DFT results

bare (110) face of NiAl, surface Ni atom (bonded to 6 Al and 3 Ni, and to Mo of the adsorbate; 0.3 Å below the adsorbate-free surface's top heavy atom) beside intact adsorbed MoF6, at a coverage of 1.08/nm² | PBEsol ΔSCF on r2SCAN+rVV10 geometries (remark: its lab check passed, but had no case like this; partly dissociated, with a bond stretched by over 18%) | core-level Ni 2p3/2 binding energy (from the Fermi level, calibrated to one measured line) 852.91 eV | core-level Ni 2p3/2 binding-energy shift (relative to the substrate's own line) 0.04 eV
bare NiSi(010), in the setting Pnma, whose b is the shortest axis, surface Ni atom (bonded to H and 4 Si, and to Si of the adsorbate; 0.2 Å above the adsorbate-free surface's top heavy atom) beside intact adsorbed SiH2(NMe2)2, coverage 0.89 per nm² | PBEsol ΔSCF on r2SCAN+rVV10 geometries (remark: its lab check passed, but had no case like this; the thin slab distorts; the surface is metastable, as it has a lower form; its calibration, in a metal, may not carry over) | core-level Ni 2p3/2 binding energy (from the Fermi level, calibrated to one measured line) 853.62 eV